Computed values

- orthorhombic SrGa2S4 (strontium thiogallate) (Cccm): DFT (r2SCAN) density 3.53 g/cm³, energy above competing phases 14 meV/atom, cohesive energy 4.12 eV/atom
- cubic InNi4La (F-43m): DFT (r2SCAN) density 8.91 g/cm³, energy above competing phases 45 meV/atom, cohesive energy 4.40 eV/atom, states at Fermi level 0.50 per eV per atom
- cubic Ga4Si (F-43m): r²SCAN+rVV10 density 2.73 g/cm³, energy above competing phases 587 meV/atom, cohesive energy 2.80 eV/atom
- trigonal RhCuCs2F6 (P-3m1): DFT (r2SCAN) density 4.92 g/cm³, energy above competing phases 115 meV/atom, cohesive energy 3.79 eV/atom
- PrIrGe (P4/nmm): DFT (r2SCAN) density 10.46 g/cm³, energy above competing phases 32 meV/atom, states at Fermi level 0.38 per eV per atom
- BiOF (Fddd): DFT (PBEsol) density 8.75 g/cm³ [measured: BiOF (zavaritskite, P4/nmm): density 9 g/cm³ (measured specific gravity)]
- cubic SnPd3H (Pm-3m): r²SCAN+rVV10 density 11.06 g/cm³, energy above competing phases 22 meV/atom, cohesive energy 4.23 eV/atom, states at Fermi level 0.56 per eV per atom
- monoclinic CdI (C2/m): r²SCAN+D4 density 5.44 g/cm³, energy above competing phases 108 meV/atom
- tetragonal Al5Pt7Ir6Zr2 (P4/mmm): DFT (r2SCAN) density 15.95 g/cm³, energy above competing phases 36 meV/atom, cohesive energy 6.54 eV/atom, states at Fermi level 0.38 per eV per atom
- YPd2Al3 (P6/mmm): DFT (r2SCAN) density 6.07 g/cm³, energy above competing phases -35 meV/atom, cohesive energy 4.75 eV/atom, states at Fermi level 0.37 per eV per atom
- hexagonal AlBaSi (P-6m2): DFT (r2SCAN) density 3.82 g/cm³, energy above competing phases -30 meV/atom, cohesive energy 3.90 eV/atom, states at Fermi level 0.46 per eV per atom
- tetragonal Bi2MgO6 (magnesium bismuthate) (P42/mnm): DFT (r2SCAN) density 7.81 g/cm³, energy above competing phases 14 meV/atom, cohesive energy 3.98 eV/atom
- orthorhombic Sr2KRbF6 (Pmc21): DFT (r2SCAN) density 3.52 g/cm³, energy above competing phases 54 meV/atom, cohesive energy 4.70 eV/atom
- tetragonal CoSn2 (cobalt distannide) (I4/mcm): DFT (r2SCAN) density 9.11 g/cm³
- sylvanite AuAgTe4: r²SCAN+rVV10 density 7.96 g/cm³, energy above competing phases -20 meV/atom, cohesive energy 2.91 eV/atom, states at Fermi level 0.04 per eV per atom [measured: density 8.1 g/cm³]
- orthorhombic PbZrF6 (lead hexafluorozirconate) (Cmme): DFT (r2SCAN) density 6.07 g/cm³, energy above competing phases -17 meV/atom, cohesive energy 5.25 eV/atom [measured: density 5.9 g/cm³]
- tetragonal GaFrF4 (P4/nmm): DFT (r2SCAN) density 6.16 g/cm³, energy above competing phases -21 meV/atom
- monoclinic Ba(BrO3)2 (barium bromate) (C2/c): DFT (r2SCAN) density 3.99 g/cm³, energy above competing phases 119 meV/atom, cohesive energy 3.16 eV/atom
- trigonal Al4HoCsC4 (P-3m1): DFT (r2SCAN) density 5.14 g/cm³
- ThNF (R-3m): r²SCAN+rVV10 density 9.44 g/cm³, energy above competing phases -117 meV/atom, cohesive energy 7.19 eV/atom
- orthorhombic PdSrLi (Immm): DFT (r2SCAN) density 4.46 g/cm³, cohesive energy 2.83 eV/atom, states at Fermi level 0.39 per eV per atom
- trigonal SnHgCl6 (P312): r²SCAN+rVV10 density 4.48 g/cm³, energy above competing phases 31 meV/atom, cohesive energy 2.54 eV/atom
- hexagonal Ni2CoSc3Y3 (P-62m): DFT (r2SCAN) density 5.08 g/cm³, energy above competing phases 78 meV/atom, cohesive energy 4.48 eV/atom, states at Fermi level 1.15 per eV per atom
- monoclinic PbCa4I4 (C2/m): rev-vdW-DF2 density 4.26 g/cm³, energy above competing phases 100 meV/atom
- Pb3Br2F4 (I4/mmm): DFT (r2SCAN) density 7.62 g/cm³, energy above competing phases 5 meV/atom, cohesive energy 3.70 eV/atom
- SmRh6ZnAs3 (P-6m2): DFT (r2SCAN) density 10.27 g/cm³, states at Fermi level 0.518 per eV per atom
- orthorhombic Rh6SiAsP (Imm2): DFT (r2SCAN) density 9.53 g/cm³, energy above competing phases 3 meV/atom, cohesive energy 5.55 eV/atom, states at Fermi level 0.41 per eV per atom
- orthorhombic WTe2 (tungsten ditelluride) (Pnma): r²SCAN+D4 density 9.15 g/cm³, energy above competing phases -70 meV/atom, states at Fermi level 0.13 per eV per atom [measured: WTe2 (orthorhombic, Pmn21): density 9.44 g/cm³]
- rhombohedral Ti12Sr13GeO39 (R-3): DFT (r2SCAN) density 5.20 g/cm³, energy above competing phases 2 meV/atom, cohesive energy 6.37 eV/atom
- orthorhombic PtLu (Cmcm): DFT (PBE) density 14.46 g/cm³, energy above competing phases 12 meV/atom, cohesive energy 6.11 eV/atom, states at Fermi level 0.67 per eV per atom
- LaPtGeSi2 (P4/nmm): DFT (PBEsol) density 8.33 g/cm³, states at Fermi level 0.20 per eV per atom
- Na3SiHS3 (R3m): DFT (r2SCAN) density 1.86 g/cm³, energy above competing phases 18 meV/atom, cohesive energy 3.45 eV/atom